Simulation summary

At the LDA level, the (1 1 0) cubic NpTe surface (Fm3̄m) (10.8 Å thick) shows an electron work function of 3.29 eV.